First-principles data

KSbSe2 (Pm)
functional: r2SCAN+rVV10
density: 4.34 g/cm^3
energy relative to competing phases: 57 meV per atom
crystal binding energy relative to isolated atoms: 3.04 eV atom⁻¹

cubic perovskite BaRuO3 (Pm-3m)
functional: r2SCAN+rVV10
density: 7.42 g/cm^3
energy relative to competing phases: 23 meV per atom
crystal binding energy relative to isolated atoms: 5.58 eV atom⁻¹
density of states at the Fermi level: 0.24 per eV per atom

RbAuBr4 (P21/c)
functional: PBEsol
density: 5.02 g/cm^3
experiment: RbAuBr4 (phase not stated): density = 4.92 g/cm³ (pycnometry)

GaLuMgO4 (R3m, no. 160)
functional: r²SCAN
density: 6.63 g/cm^3
energy relative to competing phases: 37 meV per atom
crystal binding energy relative to isolated atoms: 5.85 eV atom⁻¹

Al2CoFe2Mn2 (I4/mmm, no. 139)
functional: r²SCAN
density: 6.18 g/cm^3
crystal binding energy relative to isolated atoms: 4.13 eV atom⁻¹
density of states at the Fermi level: 0.54 per eV per atom

scheelite-type rubidium metaperiodate
functional: r²SCAN
density: 4.01 g/cm^3
energy relative to competing phases: 93 meV per atom
crystal binding energy relative to isolated atoms: 2.98 eV atom⁻¹
experiment: density = 3.918 g/cm³ (tetragonal H0_4)

stannite-type copper manganese tin sulfide
functional: PBE
density: 4.31 g/cm^3
energy relative to competing phases: 31 meV per atom
crystal binding energy relative to isolated atoms: 3.70 eV atom⁻¹
density of states at the Fermi level: 0.01 per eV per atom
experiment: density = 4.38 g/cm³ (tetragonal)

AgGePr (P63mc, no. 186)
functional: PBE
density: 7.58 g/cm^3
energy relative to competing phases: 12 meV per atom
density of states at the Fermi level: 0.14 per eV per atom

RaVHO2 (Cmcm)
functional: r2SCAN+U+rVV10
density: 7.57 g/cm^3
energy relative to competing phases: -70 meV per atom

Si3Ta2Zr3 (P63/mcm, no. 193)
functional: PBE
density: 8.33 g/cm^3
crystal binding energy relative to isolated atoms: 6.85 eV atom⁻¹
density of states at the Fermi level: 0.60 per eV per atom

K2O12W3Zn2 (P1, no. 1)
functional: r²SCAN
density: 5.19 g/cm^3
energy relative to competing phases: 60 meV per atom
crystal binding energy relative to isolated atoms: 5.47 eV atom⁻¹

Ga2O4Zr (P2/m, no. 10)
functional: r²SCAN
density: 4.84 g/cm^3
crystal binding energy relative to isolated atoms: 5.80 eV atom⁻¹

MgO4Pm2 (Pbam, no. 55)
functional: r²SCAN
density: 6.69 g/cm^3
energy relative to competing phases: 144 meV per atom

Au4BaGe4 (I4/m, no. 87), ISPIN = 1
functional: r²SCAN
density: 9.74 g/cm^3
crystal binding energy relative to isolated atoms: 3.65 eV atom⁻¹
density of states at the Fermi level: 0.358 per eV per atom

Co2MgO3 (C2/m, no. 12)
functional: r2SCAN+U
density: 5.49 g/cm^3
energy relative to competing phases: 3 meV per atom

LiO8V4 (I-4m2, no. 119)
functional: r²SCAN
density: 4.02 g/cm^3
energy relative to competing phases: 95 meV per atom
crystal binding energy relative to isolated atoms: 5.86 eV atom⁻¹
density of states at the Fermi level: 0.06 per eV per atom